When trigonal BaFeO₆I [P312, trigonal] is calculated with BLYP+U (remark: not the ground state), the largest spin moment on one atom is 4.310 μB.
We ran GGA-PBEsol on a monoclinic RbCrCl₃(100) slab [C2/c, monoclinic] (12.0 Å film) (remark: not the ground state) and found that its largest spin moment on one atom is 3.463 μB.